crystal & space group & case & method & calculated band gap [eV] & expt. \\
\hline
VW3 & Cmmm & under biaxial strain of +1% in the (001) plane, other dimensions fixed & r²SCAN & 0.00 & - \\
CdI2-type HfS2 & - & uniaxially strained by +1% along [1-100] & PBE+D3(BJ) & 0.85 & HfS2 (P-3m1): band gap 1.96 eV (n-type) \\
SrCd2Si2 & P-3m1 & - & r²SCAN & 0.00 & - \\
ordered MoSe0.5Te1.5 & P3m1 & uniaxially strained by -3% along [0001] & GLLB-SC & 0.68 & - \\
LaScTa2S8 & Cm & - & GGA-PBE & 0.79 & - \\
PbBr2 & Pnma & uniaxially strained by -1% along [100] & r2SCAN+rVV10 & 2.82 & - \\
AuCu2Sn & Pmmn & +3.38% shear deformation between [001] and [010] & GGA-PBEsol & 0.00 & - \\
ZrSiC2 & P63mc & -3% (0001) biaxial strain & PBE0 & 2.09 & - \\